First-principles data

Q: What does r²SCAN+rVV10 give for a perovskite cell of 8 CaTiO3 units with 4 of its calcium atoms replaced by lead (P42mc, one SQS, σij = 0) (remark: not checked against measurements; functionals give different forms of the perovskite cell; one mode may be slightly unstable)?
A: The O character of the VBM is 0.67, the Pb character of the VBM is 0.30 and the Ti character of the CBM is 0.97.

Q: What does G0W0@ωB97X-D3(BJ)//ωB97X-D3(BJ) give for gaseous SbMe2(iPr) (name: isopropyldimethylantimony) (remark: not checked against measurements)?
A: The electron binding energy of occupied level 14, numbered downward from the highest with degenerate levels taken together is 22.5 eV and the electron binding energy of occupied level 15, numbered downward from the highest with degenerate levels taken together is 24.7 eV.

Task: estimate the ωB97M-V/SMD//B3LYP-D4 result for the transition state in the aqueous cleavage of the Hf-N bond of Hf(OH)3-NHHf(OH)3 (a cluster model of the oxidised surface of a nitride of Hf) by acid hydrolysis with H3O⁺ (3 further explicit waters, etchant at 1 mol/L, hydrolysis; at this point: Hf-N breaks) (remark: the vibrations don't confirm a saddle).
Answer: Wiberg bond order (WBO) of the hafnium–nitrogen bond to the leaving group 0.04, intrinsic atomic orbital (IAO) charge on the Hf center 1.80 e and IAO atomic charge on the departing N atom -0.96 e

Task: estimate the PW6B95-D3(BJ)//ωB97X-D3(BJ) result for the pre-reactive complex for the protonolysis reaction Ni(NH2)Cl + NH3 → Ni(NH2)2 + HCl in the gas phase (S = 1) (remark: not checked against measurements).
Answer: ΔH_298 with respect to the isolated reactants -93.5 kJ mol⁻¹